{"formula": "Ba2Ag3In", "sg": "Cm, #8", "xc": "r²SCAN+D3(BJ)", "calculated Eg [eV]": 0.00}
{"formula": "YZnGa", "sg": "P6_3mc, #186", "xc": "MS-B86bl", "calculated Eg [eV]": 0.00}
{"formula": "MnNi5", "sg": "Cmmm, #65", "case": "[100], [010] shear strain component = +1.12%", "xc": "r²SCAN+rVV10", "calculated Eg [eV]": 0.00}
{"formula": "CuAl2-type diiron boride", "xc": "HISS", "calculated Eg [eV]": 0.00, "measured": "band gap 0 eV (a metal, no gap)"}
{"formula": "AgGaCl3Br", "sg": "P1, #1", "case": "-2% [100] uniaxial strain", "xc": "HISS", "calculated Eg [eV]": 5.39}
{"formula": "CrNi", "sg": "P4/mmm", "xc": "MS2", "calculated Eg [eV]": 0.00}
{"formula": "SrCaRh4Sn4", "sg": "Cmmm, #65", "case": "+3% [001] uniaxial strain", "xc": "r²SCAN+rVV10", "calculated Eg [eV]": 0.00}
{"formula": "MoNi", "sg": "Pmma, #51", "xc": "v2-sregTM", "calculated Eg [eV]": 0.00}
{"formula": "PbMnF6", "sg": "R-3, #148", "xc": "HSEsol", "calculated Eg [eV]": 4.04}
{"formula": "NaScRuH6", "sg": "F-43m", "case": "on the lattice of NaYRuH6", "xc": "DD-RSH-CAM+SOC", "calculated Eg [eV]": 4.35}
{"formula": "TaRh2Al", "sg": "Fm-3m, #225", "xc": "r²SCAN+SOC", "calculated Eg [eV]": 0.00}
{"formula": "RbLi2OCl", "sg": "P4/mmm, #123", "xc": "RS-DDH", "calculated Eg [eV]": 4.85}